Calculated properties

Within r2SCAN ΔSCF, substitutional silicon on the yttrium site paired with interstitial hydrogen in cubic Y$_{2}$O$_{3}$ (space group Ia$\bar{3}$) (charge +2, on the Y site with 6 O at 2.25 to 2.33 Å, atom: Si with 4 O at 1.68 to 1.69 Å, part of the defect) (remark: such values missed their lab check; the frozen core may make Si's shifts 10 to 20% too large) is found to have a core-level Si 2p binding-energy shift (relative to Si on Y's site at charge +1) of 0.25 eV, an initial-state part of the Si 2p shift (relative to Si on Y's site at charge +1) of 0.24 eV and a final-state (screening) part of the Si 2p shift (relative to Si on Y's site at charge +1) of 0.01 eV.
Within r2SCAN+rVV10, a bilayer of H-MoSeTe (Se-Mo-Te from the bottom) in AbA CaC stacking (sites lettered from the bottom, anions in capitals) is found to have an interlayer spacing between the facing atomic planes of 3.426 Å, an interlayer shear mode of rigid layers of 14.2 cm-1 and an interlayer breathing mode of rigid layers of 26.0 cm-1.
Within RPBE on r2SCAN geometries, substitutional manganese on the zirconium site in ZrSi$_{2}$ (space group Cmcm) (rich limits set by the pure elements or spontaneous vacancies, ignoring other compounds) (remark: not checked against measurements) is found to have a solution energy (Zr-rich, Mn from bulk Mn) of 2.39 eV and a solution energy (Si-rich, Mn from bulk Mn) of 0.73 eV.
Within r2SCAN+rVV10//rev-vdW-DF2, the reaction MoH2Cp2* + O* → MoH2(Cp)* + cyclo[CH(O)CHCHCHCH]* on Mo(321) precovered with 10.8 O per nm² (1.67 nm² cell) (remark: the same calculation in rev-vdW-DF2 missed its lab check on clean surfaces' barriers; an adsorbate's ring lies on the surface, and has nearly left its metal; an adsorbed state may be short-lived; it may split as it lands; the barrier may be far too high, as the path may not begin at the reactant's lowest pose; the layer rearranges into a higher form than its reference, and a lower one may exist; the barrier may be too low, as DFT didn't follow the whole path; DFT didn't follow the whole path) is found to have an activation barrier from the separately adsorbed reactants of 3.10 eV.